Formula, Symmetry, Case, Theory, Magnetic moment per atom [μB per atom]
NbCo4Pt, F-43m, -1.5% biaxial strain in the (001) plane, PBEsol, 0.68